Computed values

When Na2AgAlP2 in Cmce, no. 64 is calculated with r²SCAN, the clamped-ion permittivity ε∞ computed with the r2SCAN functional is 7.69. When Ni7Si3 in C2/m, no. 12 is calculated with r²SCAN+rVV10, the cell volume per atom is 10 Å³/atom. When FeCrTeO6 in P4_2nm, no. 102 is calculated with r²SCAN, the B0 is 211 GPa. We ran r²SCAN on NaCaYCdF8 in I-4m2, no. 119 and found that its cell volume per atom is 13 Å³/atom. When Ga7RhTi8F48 in P-1 is calculated with r²SCAN+U (remark: the magnetic order is undecided), the max. atomic moment is 0.73 Bohr magnetons, the saturation magnetisation μ_0M_s is 0.12 T and the energy of the lowest non-ferromagnetic order relative to the ferromagnetic state is 0.0 meV per magnetic atom. We ran r²SCAN on Sc2Zn3Ga3 in Pmmm, no. 47 and found that its formation energy per atom is -0.5 eV per atom. We ran G0W0 from r²SCAN (with r²SCAN's spin-orbit coupling added) on CdInSbTe in R3m, no. 160 and found that its calculated lowest direct G₀W₀ quasiparticle gap including SOC is 0.57 eV and its calculated G0W0+SOC direct–fundamental gap difference is 0.00 eV. In the lab, In0.5Ga0.5Sb (alloy, F-43m) shows a band gap of 0.43 eV. We ran GW (G0W0 from HSE06) on CuAu-ordered In0.5Ga0.5Sb in P-4m2, no. 115 (start: HSE06) and found that its calculated energy gap is 0.5 eV. When WO(SO4)2 in P2_1/c, no. 14 is calculated with HSE, the calculated energy gap is 5.5 eV. We ran r²SCAN+rVV10 on PrSnGe in Cmcm, no. 63 and found that its shear modulus G is 43 GPa and its elastic modulus (E) is 108 GPa. We ran r²SCAN+U on Cu20GeO12(AsO4)7 in P1, no. 1 and found that its formation energy per atom is -1.1 eV per atom. When CeCuSi2 in Cmcm, no. 63 is calculated with r²SCAN, the cell volume per atom is 18 Å³/atom.